Ga4Ag4Sr3 in Immm
functional: r²SCAN
shear elastic modulus: 18 GPa
Young's modulus (Y): 49 GPa

Sb2TeS5 in Pmmn
functional: r²SCAN+rVV10
exfoliation energy per unit area: 26.9 meV/Å^2
exfoliation energy without dispersion correction: 13.36 meV/Å^2

CuGeAsTe in R3m, H_i defect
functional: r²SCAN+rVV10
binding energy of a single interstitial H atom: -0.77 eV
relaxation volume Ω_rel of an interstitial hydrogen atom: 0.0 Å³
change in the cell's net magnetic moment due to a single hydrogen interstitial: 0.00 μB

BaAl2O4 in P6322
functional: r²SCAN
remark: with most of the surface rearranged
elongation of the equilibrium crystal shape: 1
equilibrium crystal shape (ECS) flatness: 1.01
fraction of the Wulff shape covered by the predominant {hkl} family: 27 %
average surface energy of the equilibrium crystal shape: 1.40 J/m2
formation energy of a 5 nm nanoparticle: -3.158 eV per atom
equilibrium morphology sphericity: 0.95